Simulation summary

| Compound | Space group | Functional | Result |
|---|---|---|---|
| Al<sub>2</sub>Pd<sub>4</sub>MgLa | R-3m | r2SCAN | volume-normalized absorption cross section of a small nanosphere in water (400–700 nm) 31 μm²/μm³; volume-normalized absorption cross section of a small nanosphere in water (700–1350 nm) 3.3 μm²/μm³ |
| C<sub>15</sub>H<sub>18</sub>Br<sub>3</sub>ClO<sub>3</sub> | C2 | r2SCAN+rVV10 | number of electrons in occupied 2p states per C atom 2.7; barycentre of the filled part of the C 2p band referenced to the valence band edge E<sub>v</sub> -4.86 eV; number of electrons in occupied 1s states per H atom 0.7; barycentre of the filled part of the H 1s band referenced to the valence band edge E<sub>v</sub> -5.17 eV; number of electrons in occupied 2p states per O atom 4.5; barycentre of the filled part of the O 2p band referenced to the valence band edge E<sub>v</sub> -3.53 eV |
| CdHg<sub>2</sub>MgTe<sub>4</sub> | I-42m | r2SCAN+rVV10 | energy separation ΔE to the next valence band 0.00 eV |
| C16H18Br2N2NiO2S4 | P-1 | r2SCAN+rVV10 | hole effective mass at 18° from the a axis 6.5 m_e; effective mass of holes in a direction inclined at 12° to [10−1] 15 m_e; effective mass of holes at 11° to the ac-plane normal 49 m_e |
| NaAg2InBr6 | R3 | r2SCAN+rVV10 | mean atomic volume 27.7 Å3/atom |
| MnLi<sub>4</sub>H<sub>6</sub> | Im-3m | r2SCAN | magnetization M 0.00 Bohr magnetons per atom |
| LaCuAu4Ga2 | R-3m | r2SCAN | number of electrons in occupied 5d states per Au atom 9.6; centre of gravity of the occupied Au 5d states with respect to the Fermi energy -4.99 eV; number of electrons in occupied 4s states per Ga atom 1.4; centre of gravity of the occupied Ga 4s states with respect to the Fermi energy -6.61 eV; number of electrons in occupied 4p states per Ga atom 2.4; centre of gravity of the occupied Ga 4p states with respect to the Fermi energy -3.60 eV |
| V<sub>2</sub>CaCs<sub>2</sub>O<sub>7</sub> | P2<sub>1</sub>/c | r2SCAN | nearest-neighbour V–O distance 1.68 Å; nearest-neighbour Ca–O distance 2.35 Å; nearest-neighbour Cs–O distance 3.08 Å |
| MgCs<sub>2</sub>HF<sub>3</sub> | Immm | r2SCAN | energy separation ΔE to the next valence band 2.61 eV |
| Ta<sub>2</sub>Ba<sub>2</sub>O<sub>7</sub> | Cmcm | HSE06 | calculated E<sub>g</sub> 4.42 eV |
| Mo<sub>3</sub>Fe<sub>2</sub>O<sub>12</sub> | P-1 | r2SCAN+U shifted to the HSE06 gap | long-wavelength refractive index 2.08; ε<sub>∞</sub> 4.31; refractive index at 589 nm 2.16; zero-frequency electronic birefringence Δn(0) 0.065; birefringence Δn at 589 nm 0.072; V<sub>d</sub> 17 |
| V2CrGa | Ama2 | r2SCAN | average Bader volume of V 12.3 Å3; average Bader volume of Cr 13.6 Å3; average Bader volume of Ga 17.5 Å3 |